Calculated properties

Within DFT-PBEsol, Al3RhIrMo3 (P3m1, trigonal) is found to have a shear modulus (Hill average) of 83.09 GPa, a Young's modulus (Hill average) of 219.6 GPa, an elastic constant C11 of 329.0 GPa, an elastic constant C12 of 156.8 GPa, an elastic constant C13 of 126.2 GPa and an elastic constant C33 of 365.1 GPa.
ordered In0.8Al0.2Sb (I-4m2, tetragonal) was studied in DFT-PBEsol, where its shear modulus (Hill average) equals 22.01 GPa, its Young's modulus (Hill average) equals 56.70 GPa, its elastic constant C11 equals 78.30 GPa, its elastic constant C12 equals 21.28 GPa, its elastic constant C13 equals 34.59 GPa and its elastic constant C33 equals 63.56 GPa.
ThCaIBr5 (P1, triclinic) was studied in rVV10, where its shear modulus (Hill average) equals 8.69 GPa, its Young's modulus (Hill average) equals 22.43 GPa, its highest zone-centre vibration of the computed cell equals 210.8 cm⁻¹, its energy of mixing from CaThI6 and CaThBr6 in the C2/m structure equals 1.482 meV/atom and its Poisson's ratio (Hill average) equals 0.290.
Ga2AlPAs2 (I-4m2, tetragonal) was studied in SevenNet-l3i5 (machine-learned potential), where its shear modulus (Hill average) equals 33.67 GPa, its Young's modulus (Hill average) equals 86.48 GPa, its elastic constant C11 equals 118.5 GPa, its elastic constant C12 equals 30.92 GPa, its elastic constant C13 equals 51.66 GPa and its elastic constant C33 equals 95.46 GPa.
Within PET-OMAD-S (machine-learned potential), ZrSrO2S (P4mm, tetragonal) is found to have a shear modulus (Hill average) of 42.66 GPa, a Young's modulus (Hill average) of 110.8 GPa, an elastic constant C11 of 199.3 GPa, an elastic constant C12 of 54.69 GPa, an elastic constant C13 of 70.74 GPa and an elastic constant C33 of 90.41 GPa.
Within N12, NaCaBN2 (I-4m2) is found to have a shear modulus (Hill average) of 11.20 GPa, a Young's modulus (Hill average) of 31.57 GPa, an elastic constant C11 of 83.20 GPa, an elastic constant C12 of 54.26 GPa and an elastic constant C13 of 43.05 GPa.
Pt4PdLa (Cmmm, orthorhombic) was studied in MACE-MPA-0 (machine-learned potential), where its shear modulus (Hill average) equals 61.28 GPa, its Young's modulus (Hill average) equals 163.7 GPa, its Poisson's ratio (Hill average) equals 0.335, its longitudinal speed of sound in a polycrystal equals 4.080 km/s, its transverse speed of sound in a polycrystal equals 2.032 km/s and its elastic Debye temperature equals 253.8 K.
Y2LaF3At6 (Cm, monoclinic) was studied in PET-MAD-S 1.6+D3(BJ) (machine-learned potential), where its shear modulus (Hill average) equals 12.66 GPa, its Young's modulus (Hill average) equals 32.11 GPa, its highest zone-centre vibration of the computed cell equals 265.5 cm⁻¹, its energy of mixing from LaFAt2 and YFAt2 in the R3m structure equals 18.92 meV/atom and its Poisson's ratio (Hill average) equals 0.268.